{"compound": "Dy2ZnTiO6", "space_group": "Pm", "method": "hybrid DFT (HSE06)", "remark": "4f levels left out", "calculated smallest direct gap [eV]": 5.03, "calculated SOC-corrected band gap [eV]": 4.94}
{"compound": "TeS4O14", "space_group": "P21/c", "method": "hybrid DFT (HSE06)", "calculated smallest direct gap [eV]": 5.22, "calculated SOC-corrected band gap [eV]": 5.04}
{"compound": "NdAlO3 perovskite", "space_group": "R-3c", "method": "hybrid DFT (HSE06)", "remark": "4f levels left out", "calculated smallest direct gap [eV]": 5.80}
{"compound": "KMgAlAs2", "space_group": "P21/c", "method": "hybrid DFT (HSE06)", "calculated smallest direct gap [eV]": 2.25, "volumetric mass density [g cm⁻³]": 3.13, "energy relative to competing phases [meV/atom]": -36}